ωB97M-V//r²SCAN+rVV10 predicts that the etch step (*Si)3SiH + H2O(g) → (*Si)3Si(OH) + H2(g) (H2O replacing H) on Si(111) terminated with one H per outermost Si atom (periodic surface cell, 1.15 nm² in area) (remark: not checked against measurements) has an adsorption energy before reaction (negative if bound) of -0.11 eV, a reaction energy from the separated reactants to the separated products of -0.54 eV, a reaction energy to the adsorbed products, referenced to the separated reactants, excluding desorption of -0.58 eV and a desorption energy of the gaseous reaction product of 0.05 eV.
r²SCAN+rVV10 gives the etch step (*O)3SiCl + Cl2(g) → (*O)2SiCl2 + *OCl (Cl2 breaking the Si-O back bond) on a-SiO2 (4.1 OH/nm²) (surface Si with pre-reaction bonds to O of 1.61, 1.63 and 1.64 Å and to Cl of 2.01 Å, of which the 1.64 Å one breaks, lateral cell area 1.45 nm²) (remark: not checked against measurements; one patch of a glass that a learned potential made; one site of one small amorphous model; the surface is metastable, as it has a lower form) a reactant adsorption energy (negative if bound) of -0.46 eV, an energy change on forming the product from the separated reactants of 0.35 eV and an energy change on forming the product from the separated reactants at the most favourable site identified of -0.20 eV.
r²SCAN+rVV10 predicts that the reaction B2H6(g) → BH3* + BH3(g) (dissociative adsorption; one BH3 stays on the Si atom) at the two atoms of one dimer (bare Si and bare Ge) on otherwise H-saturated Si(001)(2×1) (slab model with a 2.36 nm² lateral cell) (remark: not checked against measurements) has an adsorption energy before reaction (negative if bound) of -0.35 eV, a reaction energy from separated reactants to separated products of 0.76 eV and a ΔE_rxn from the separated reactants to the separated products, at the most favourable site found of 0.15 eV.